Simulation summary

r²SCAN run on interstitial B at the Σ5 (210)[001] symmetric tilt grain boundary in CsCl-type NiAl, coverage of 1 B per 0.37 nm² of grain boundary, loaded in tension perpendicular to the boundary at 0 K without Poisson contraction, 88-site bicrystal supercell with a smallest lateral dimension of 5.7 Å and boundaries separated by 14 Å, strain referenced to the pristine bicrystal's length (remark: not fully relaxed) finished: radius of the largest empty sphere between nuclei at 21% strain = 3.1 Å, maximum sideways shift between adjacent atoms at a strain of 21% = 2.6 Å